HSE06-D3//r2SCAN+rVV10 run on SiCl4 on wurtzite ZnO(0001) fluorinated with 5.6 nm⁻² bridging F, molecular adsorption, coverage 0.92 nm⁻² (remark: not checked against measurements; the slab has an unscreened polarization field; at best metastable, as a reacted form is lower in r2SCAN+rVV10; a bond of the surface opens) finished: adsorbate binding energy Eb (more negative = stronger binding) = -1.50 eV
vdW-DF2 run on (2,4-dimethylpentadienyl)(ethylcyclopentadienyl)ruthenium adsorbed on Mo(110), with half a layer of O in threefold hollows (2×1), coverage 0.89 per nm², intact (remark: not checked against measurements) finished: adsorbate binding energy Eb (more negative = stronger binding) = -0.98 eV